Simulation summary

Formula	Symmetry	Method	k_film(193 nm)	Film n at 193 nm	Film thickness required to reach an optical density of 3 at 193 nm [nm]
rock-salt InN	Fm-3m	r²SCAN with the gap of HSE06, with independent particles	2.72	2.78	37